Simulation summary

At the HSE06+D3(BJ) level, ThMgI2Br4 (space group C2/m) shows a mean electron mass of 1.06 electron masses.